Calculated properties

## α-cristobalite SiO2(101) with 4.9 Si-H per nm², etch step (*O)3SiH + HF(g) → (*O)2SiHF + *OH (HF breaking the Si-O back bond), lateral cell size: 1.63 nm²
r2SCAN+rVV10 results
Si-F distance at the transition state (a bond that the reaction forms): 1.90 Å
O-H distance at the transition state (a bond that the reaction forms): 1.10 Å
scissile F–H bond length in the transition structure: 1.28 Å
scissile Si–O bond length in the transition structure: 1.79 Å
lower bound for the imaginary wavenumber at the transition state: 521 cm^-1

## Si(100)-(2×1) passivated with one H per dimer atom (two per dimer), etch step (*Si)2(*SiH)SiH + HF(g) → (*Si)2SiHF + *SiH2 (HF breaking the Si-Si dimer bond), in-plane supercell area: 1.18 nm2
r2SCAN+rVV10 results
silicon-fluorine distance in the transition-state geometry, for the bond that forms: 2.06 Å
silicon-hydrogen distance in the transition-state geometry, for the bond that forms: 2.00 Å
F-H separation at the saddle point (bond broken in the reaction): 1.03 Å
Si-Si distance at the transition state, a bond that the reaction breaks: 3.00 Å
lower bound on the imaginary-mode wavenumber of the transition state: 382 cm^-1

## β-Si<sub>3</sub>N<sub>4</sub>(0001) surface with 6.0 NH<sub>2</sub> groups and 6.0 NH groups per nm², etch step (*N)2(*NH)SiF + HF(g) + H2O(g) → (*N)2SiF2···*NH2 + H2O(g) (HF adding across the Si-N back bond (to *NH), with H2O as the proton's relay; biaxially strained by +4%), lateral cell size: 1.62 nm²
r2SCAN+rVV10 results
remark: the saddle covers only part of the step
Si-F distance at the transition state (a bond that the reaction forms): 3.44 Å
O-H distance at the transition state (a bond that the reaction forms): 1.17 Å
N-H distance at the transition state (a bond that the reaction forms): 1.11 Å
scissile F–H bond length in the transition structure: 1.19 Å
scissile O–H bond length in the transition structure: 1.57 Å
lower bound for the imaginary wavenumber at the transition state: 239 cm^-1